Calculated properties

With GGA-PBEsol, we obtain for Ga₃InP₄ (No. 156) an energy of formation of -0.32 eV per atom.

Calculations on Ti2W3O12 (Pbcn) (on the lattice of In2W3O12) with r2SCAN+D3(BJ)-ATM yield a density of states within about 0.4 eV of the Fermi level of 0.231 states/eV per atom, a spin polarisation near the Fermi level of 84.69 % and a largest spin moment on one atom of 0.685 μB.

Calculations on cinnabar mercuric telluride with GGA-PBEsol yield a median energy of the optical transitions of 2.194 eV.

Calculations on SrZn5Te6 (C2/m) with AM05 (remark: doubtful: it includes the strain energy of another functional's geometry) yield an energy of formation of -0.31 eV per atom.

Calculations on Co₃RbO₆ (No. 12) ((010)-plane biaxial strain: +2%) with GGA-PBEsol yield a lattice constant a of 4.934 Å, a lattice constant b of 8.309 Å, a lattice constant c of 6.889 Å, a density of 4.335 g/cm³, a mean distance to the nearest neighbour of 1.971 Å and a shortest distance from O to its first shell of neighbours of 1.868 Å.

With GGA-PBEsol, we obtain for Ir4HgAl3 (P4/mmm) (on the lattice of Ir4HgGa3) a density of states within about 0.2 eV of the Fermi level of 0.387 states/eV per atom.

With AM05, we obtain for Ga₂MgTe₄ (No. 5) (remark: doubtful: it includes the strain energy of another functional's geometry) an energy relative to the I-42m order of -20.03 meV/atom.

Calculations on CuNi₄Ti (No. 216) (external pressure of 10 GPa) with EAM (force field) yield a volume of 11.6 Å³ per atom.